DFT results

| Formula | Symmetry | Case | Functional | Remark | Result |
|---|---|---|---|---|---|
| GeSe₂ (amorphous) | - | one NH3 molecule, most stable site in a single supercell, center 3.22 Å from the nearest unperturbed host atom, shortest guest–host distance d(N–Ge) = 2.15 Å, static | r2SCAN+rVV10 | a learned potential made the glass; bonds of the glass change | 7th highest harmonic frequency of the guest (host atoms fixed) 680 cm⁻¹; 8th highest harmonic frequency of the guest (host atoms fixed) 670 cm⁻¹; 9th highest harmonic frequency of the guest (host atoms fixed) 320 cm⁻¹; 10th highest harmonic frequency of the guest (host atoms fixed) 210 cm⁻¹; 11th highest harmonic frequency of the guest (host atoms fixed) 170 cm⁻¹; 12th highest harmonic frequency of the guest (host atoms fixed) 140 cm⁻¹ |
| wurtzite gallium(III) nitride | P6₃mc | B_Ga-V_Ga pair, charge 0, C1 symmetry, local vibrational mode: the highest of 6 | RPBE at r2SCAN's lattice | the ground state's spin is unsure | vibrational frequency in the harmonic approximation 813 cm⁻¹ |
| hydrogen-passivated (2×1) reconstruction of the germanium (001) surface, outside the reaction site | - | reaction SnH2* → Sn* + H2(g) (elimination from an adsorbed fragment; the group's H leaves with one of its own H atoms) bridging neighbouring atoms of two dimers in one row (Ge and Ge), 2.56 nm² surface cell | HSE06-D3(BJ)//r2SCAN+rVV10 | not checked against measurements | overall reaction energy, products separated 0.07 eV; energy of reaction to the adsorbed products (desorption not included) 0.37 eV |
| Ti on Hf's site near the interface of monoclinic HfO2(001) on amorphous SiO2 | - | depth 0.8 Å into m-HfO₂ measured from interface 2, 7 O neighbours | HSE06 | one site in one model; this method missed its lab check | ε(0/-1) − E_VBM (monoclinic HfO₂) 4.55 eV; (0/-1) charge transition level below the CBM of monoclinic HfO₂ 1.13 eV; Et − Ev (0/-1), a-SiO₂ 5.16 eV; (0/-1) charge transition level below the CBM of amorphous SiO₂ 2.31 eV |